Q: What does r²SCAN+U give for sodium thallium chromium fluoride (NaTl₂CrF₆) (space group Fm-3m)?
A: The vibrational free energy (50 K) is 40 meV/atom, the vibrational free energy (100 K) is 35 meV/atom, the vibrational free energy (200 K) is 16 meV/atom, the vibrational free energy (298 K) is -14 meV/atom, the vibrational free energy (600 K) is -144 meV/atom and the vibrational free energy (1000 K) is -375 meV/atom.

Q: What does r²SCAN+U give for lanthanum cobalt gallium oxide (La₂CoGaO₆) (space group R-3)?
A: The vibrational free energy (50 K) is 61 meV/atom, the vibrational free energy (100 K) is 60 meV/atom, the vibrational free energy (200 K) is 50 meV/atom, the vibrational free energy (298 K) is 32 meV/atom, the vibrational free energy (600 K) is -58 meV/atom and the vibrational free energy (1000 K) is -235 meV/atom.

Task: estimate the r²SCAN+U result for BaCo₂(PO₄)₂ (space group R-3).
Answer: vibrational free energy (50 K) 83 meV/atom, vibrational free energy (100 K) 81 meV/atom, vibrational free energy (200 K) 73 meV/atom, vibrational free energy (298 K) 57 meV/atom, vibrational free energy (600 K) -23 meV/atom and vibrational free energy (1000 K) -182 meV/atom

Task: estimate the DFT-r2SCAN result for rhombohedral strontium uranate.
Answer: vibrational free energy (50 K) 59 meV/atom, vibrational free energy (100 K) 58 meV/atom, vibrational free energy (200 K) 48 meV/atom, vibrational free energy (298 K) 29 meV/atom, vibrational free energy (600 K) -64 meV/atom and vibrational free energy (1000 K) -243 meV/atom

Task: estimate the DFT-r2SCAN result for Mo4Co2C (space group Fd-3m).
Answer: vibrational free energy (50 K) 46 meV/atom, vibrational free energy (100 K) 44 meV/atom, vibrational free energy (200 K) 31 meV/atom, vibrational free energy (298 K) 8 meV/atom, vibrational free energy (600 K) -102 meV/atom and vibrational free energy (1000 K) -305 meV/atom

Q: What does r²SCAN+U give for magnesium iron iridium oxide (Mg₂FeIrO₆) (space group R3)?
A: The vibrational free energy (50 K) is 70 meV/atom, the vibrational free energy (100 K) is 69 meV/atom, the vibrational free energy (200 K) is 62 meV/atom, the vibrational free energy (298 K) is 49 meV/atom, the vibrational free energy (600 K) is -28 meV/atom and the vibrational free energy (1000 K) is -185 meV/atom.

Q: What does DFT-r2SCAN give for copper indium hafnium sulfide (CuInHfS₄) (space group Imma)?
A: The vibrational free energy (50 K) is 35 meV/atom, the vibrational free energy (100 K) is 31 meV/atom, the vibrational free energy (200 K) is 13 meV/atom, the vibrational free energy (298 K) is -16 meV/atom, the vibrational free energy (600 K) is -145 meV/atom and the vibrational free energy (1000 K) is -376 meV/atom.

Task: estimate the r²SCAN+rVV10 result for barium gallium aluminum selenide (BaGaAlSe₄) (space group P4/nbm).
Answer: vibrational free energy (50 K) 29 meV/atom, vibrational free energy (100 K) 24 meV/atom, vibrational free energy (200 K) 2 meV/atom, vibrational free energy (298 K) -32 meV/atom, vibrational free energy (600 K) -176 meV/atom and vibrational free energy (1000 K) -427 meV/atom

Task: estimate the DFT-r2SCAN result for Bi₂O(PO₄) (space group C2/c).
Answer: vibrational free energy (50 K) 70 meV/atom, vibrational free energy (100 K) 66 meV/atom, vibrational free energy (200 K) 52 meV/atom, vibrational free energy (298 K) 30 meV/atom, vibrational free energy (600 K) -73 meV/atom and vibrational free energy (1000 K) -263 meV/atom

Q: What does DFT-r2SCAN give for cesium chromium selenide (CsCr₅Se₈) (space group C2/m)?
A: The vibrational free energy (50 K) is 31 meV/atom, the vibrational free energy (100 K) is 27 meV/atom, the vibrational free energy (200 K) is 7 meV/atom, the vibrational free energy (298 K) is -23 meV/atom, the vibrational free energy (600 K) is -158 meV/atom and the vibrational free energy (1000 K) is -396 meV/atom.

Task: estimate the DFT-r2SCAN result for LiGaAs2O7 (space group C2).
Answer: vibrational free energy (50 K) 77 meV/atom, vibrational free energy (100 K) 75 meV/atom, vibrational free energy (200 K) 67 meV/atom, vibrational free energy (298 K) 51 meV/atom, vibrational free energy (600 K) -30 meV/atom and vibrational free energy (1000 K) -192 meV/atom

Task: estimate the r²SCAN+rVV10 result for Ba₃Ca₃As₄P₂ (space group P-62m).
Answer: vibrational free energy (50 K) 25 meV/atom, vibrational free energy (100 K) 20 meV/atom, vibrational free energy (200 K) -3 meV/atom, vibrational free energy (298 K) -37 meV/atom, vibrational free energy (600 K) -186 meV/atom and vibrational free energy (1000 K) -443 meV/atom